Simulation summary

LAK on r2SCAN geometries gives a Zn atom (bonded to 4 O at 1.89 to 2.11 Å) in amorphous InZnO_x (In/Zn = 1/2) (defect-free quenched configuration #2) (remark: such values missed their lab check; a learned potential made the glass) a quadrupole coupling C_Q of ⁶⁷Zn of 28.9 MHz.
r2SCAN gives a Zn atom (neighbours O at 1.93, 1.97 and 2.00 Å; H at 1.67 Å; nearest metal Zn at 2.80 Å; 1.67 Å from the defect) at interstitial H (charge -1; as H on metal; nearest metals Zn at 1.7 Å, In at 1.9 Å, Zn at 2.8 Å, Zn at 2.9 Å and Zn at 3.2 Å) in non-crystalline In–Ga–Zn oxide with [In]:[Ga]:[Zn] = 1:3:6 (remark: such values missed their lab check; a learned potential made the glass; usually not the lowest form at this charge; the sign means little, as η is near 1) a quadrupole coupling C_Q of ⁶⁷Zn of 12.5 MHz and a field-gradient asymmetry η of 1.
LAK on r2SCAN geometries predicts that a Zn atom (bonded to 4 O; 2.87 Å from the defect) at an O vacancy holding two H (charge 0; as two H on metals; the missing O was bonded to 3 In and 1 Zn; nearest metals In at 2.1 Å, In at 2.1 Å, In at 2.1 Å, In at 3.3 Å and In at 3.8 Å) in non-crystalline In–Ga–Zn oxide with [In]:[Ga]:[Zn] = 4:1:1 (remark: such values missed their lab check; a learned potential made the glass; includes a lasting rearrangement of the glass) has a quadrupole coupling C_Q of ⁶⁷Zn of -24.1 MHz.
r2SCAN predicts that a Zn atom (bonded to 4 O at 1.94 to 2.05 Å) in amorphous GaZnO_x (Ga/Zn = 1/2) (defect-free quenched configuration #1) (remark: such values missed their lab check; a learned potential made the glass) has a quadrupole coupling C_Q of ⁶⁷Zn of -13.8 MHz and a field-gradient asymmetry η of 0.79.